Computed values

Formula	Theory	Remark	Result
vapor-phase conversion of IrH(CO)$_{3}$ into IrH$_{2}$I(CO)$_{3}$ via HI oxidative addition	PBE0-D3(BJ)//ωB97X-D3(BJ)	the same calculation in ωB97M-V missed its lab check on transition metals' reaction enthalpies; the path may end in a higher isomer of the product	reaction enthalpy at 298 K -134.3 kJ/mol
gas-phase ligand exchange BHBr$_{2}$ + BH$_{3}$ → BH$_{2}$Br + BH$_{2}$Br	ωB97M-V//ωB97X-D3(BJ)	not checked against measurements	reaction enthalpy at 298 K -11.9 kJ/mol; Gibbs energy of reaction at 100 °C and 1 bar -16.5 kJ/mol; Gibbs energy of reaction at 200 °C and 1 bar -17.7 kJ/mol; Gibbs energy of reaction at 300 °C and 1 bar -18.8 kJ/mol; Gibbs energy of reaction at 400 °C and 1 bar -19.9 kJ/mol